Calculated properties

BaSrLa$_4$Zn$_2$O$_{10}$ [#97]
functional: DFT-PBEsol
remark: without LO-TO splitting
highest-frequency Γ mode without LO–TO splitting: 628 1/cm

Al$_2$B$_3$As$_3$Sb$_2$ [#44]
functional: MACE-MPA-0 (machine-learned potential)
remark: doubtful: it relaxed to a cell whose proportions differ from the given one's by over 8%; without LO-TO splitting
highest-frequency Γ mode without LO–TO splitting: 449 1/cm

Ba$_2$PtSe [#123]
functional: PET-MAD-S 1.6+D3(BJ) (machine-learned potential)
remark: without LO-TO splitting
highest-frequency Γ mode without LO–TO splitting: 136 1/cm

CsAgPo [#129], +2% equibiaxial strain in (001)
functional: DFT-HSE06
remark: without LO-TO splitting
highest-frequency Γ mode without LO–TO splitting: 82 1/cm

BaCa2P2 [P-3m1], +3% uniaxial strain along [11-20], other dimensions held
functional: DFT-PBEsol
remark: without LO-TO splitting
highest-frequency Γ mode without LO–TO splitting: 234 1/cm

PtNiCu2 [I-4m2]
functional: PET-OMat-S (machine-learned potential)
remark: without LO-TO splitting
highest-frequency Γ mode without LO–TO splitting: 238 1/cm

Li$_2$YLuSeS$_3$ [#6]
functional: PET-OMat-S+D3(BJ) (machine-learned potential)
remark: without LO-TO splitting
highest-frequency Γ mode without LO–TO splitting: 309 1/cm

BaCaBeSb$_2$ [#36], 1.5 GPa
functional: DFT-r2SCAN
remark: without LO-TO splitting
highest-frequency Γ mode without LO–TO splitting: 373 1/cm

Cs2TeO4 [I-42m]
functional: DFT (LDA)
remark: without LO-TO splitting
highest-frequency Γ mode without LO–TO splitting: 781 1/cm

VRh [#65], +3% equibiaxial strain in (100)
functional: DFT-HSE06
remark: without LO-TO splitting
highest-frequency Γ mode without LO–TO splitting: 357 1/cm

WRh$_3$ [#221]
functional: PET-OMat-S (machine-learned potential)
remark: without LO-TO splitting
highest-frequency Γ mode without LO–TO splitting: 211 1/cm

MgHg$_2$ZnSe$_4$ [#160], ε_[0001] = +2.4%, uniaxial
functional: SevenNet-0 (machine-learned potential)
remark: without LO-TO splitting
highest-frequency Γ mode without LO–TO splitting: 254 1/cm

hexagonal Mn3Ge [P63/mmc], -2.25% uniaxial strain along [0001], other dimensions held
functional: MACE-MPA-0 (machine-learned potential)
remark: without LO-TO splitting
highest-frequency Γ mode without LO–TO splitting: 234 1/cm

SrPt3In2 [P6/mmm]
functional: PET-MAD-S 1.6 (machine-learned potential)
remark: without LO-TO splitting
highest-frequency Γ mode without LO–TO splitting: 217 1/cm

MgCdZnS$_3$ [#186]
functional: DFT-PBEsol
remark: without LO-TO splitting
highest-frequency Γ mode without LO–TO splitting: 392 1/cm

HfSi$_3$C$_4$ [#38], with the lattice vectors of TiSi$_3$C$_4$
functional: GFN1-xTB (tight binding)
remark: without LO-TO splitting
highest-frequency Γ mode without LO–TO splitting: 880 1/cm